First-principles data

σ-Ni2P2O7 (P21/c), +2% biaxial strain in the (001) plane; PBEsol (remark: not the ground state); net magnetic moment μ 0.36 μB per atom
CrTiHfN3 (P3m1), +2% biaxial strain in the (0001) plane, other dimensions held; PBE; net magnetic moment μ 0.32 μB per atom